Simulation summary

r2SCAN+SOC run on LaYGa2 (P4/mmm), (110) surface, 15.3 Å film (remark: doubtful: it includes the strain energy of another functional's geometry) finished: surface energy = 1.00 J/m²
vdW-DF run on CrFeCoGa (F-43m), (110) surface, 6.0 Å film (remark: doubtful: it includes the strain energy of another functional's geometry) finished: surface energy = 1.80 J/m²
LDA run on cubic Cs2SiH6 (Fm-3m, #225), (1 1 0) face, 11.8-Å-thick slab (remark: doubtful: it includes the strain energy of another functional's geometry) finished: surface energy = 0.24 J/m²
r2SCAN+rVV10 run on monoclinic Cu2HgIn2S5 (Cm, #8), (0 1 0) face, 3.9-Å-thick slab finished: surface energy = 0.51 J/m²
SevenNet-0 (machine-learned potential) run on scheelite-type RbO4I, (0 0 1) face, 6.5-Å-thick slab finished: surface energy = 0.11 J/m²
PBEsol run on triclinic SrCuO4 (P-1, #2), (0 0 1) face, 6.1-Å-thick slab finished: surface energy = 0.59 J/m²
MS1 run on tetragonal NaAlI4 (I-4, #82), (1 0 0) face, 17.8-Å-thick slab (remark: doubtful: it includes the strain energy of another functional's geometry) finished: surface energy = 0.03 J/m²
r2SCAN run on rhombohedral Ta5W2 (R-3m, #166), (0001) face, 19.5-Å-thick slab finished: surface energy = 3.43 J/m²
HSE03 run on hexagonal Mg3YSc3 (P6_3/m, #176), (0001) face, 7.8-Å-thick slab (remark: doubtful: it includes the strain energy of another functional's geometry) finished: surface energy = 1.06 J/m²
PBEsol run on monoclinic Ti2CoIn (C2/m, #12), (1 0 0) face, 6.2-Å-thick slab finished: surface energy = 1.83 J/m²
MACE-MPA-0 (machine-learned potential) run on orthorhombic SrSiO3 (Pna2_1, #33), (0 1 0) face, 11.3-Å-thick slab finished: surface energy = 0.66 J/m²
HSE06 run on tetragonal ZrPdAg (I4mm, #107), (1 1 0) face, 9.8-Å-thick slab (remark: doubtful: it includes the strain energy of another functional's geometry) finished: surface energy = 1.50 J/m²